Calculated properties

## ordered CsSr₀.₅Ca₀.₅Br₃ (#12)
HSE06 results
calculated least direct gap: 5.74 eV